An In atom (bonded to 6 O; 3.79 Å from the defect) at interstitial H (charge -1; as a hydroxyl; nearest metals Zn at 2.4 Å, Ga at 2.4 Å, Zn at 2.7 Å, In at 3.1 Å and In at 3.3 Å) in InGaZnO4 in the amorphous state was studied in LAK on r2SCAN geometries (remark: such values missed their lab check, which had only other elements; a learned potential made the glass; metals trap two of the electrons, and in HSE06 such forms are almost never as stable as charge +1; includes a lasting rearrangement of the glass; the sign means little, as η is near 1), where its C_Q(¹¹⁵In) equals -142 MHz.